r2SCAN+U gives Cr₁₂Cs₅Ni₈O₄₈Tl₃ (R3, rhombohedral) a K_0 of 56 GPa.